DFT results

Compound, Symmetry, Method, Effective mass of electrons [m₀]
CsLiMgS2, I-4m2, TM, 0.46
TlIn3F4, I4mm, rVV10, 0.32
MgAgAuGeS4, I-4, DFT (PBEsol), 0.13
KMg2BO3Br2, R32, r²SCAN+D3(BJ), 0.45
Ga6N5As, P31m, GAM, 0.10
MoWSe2Te2, P-6m2, SOGGA, 0.46
SrLiSF, P4/nmm, DFT (PBEsol), 0.54
Sn2Mg2S3Se, Pmm2, HISS+SOC, 0.45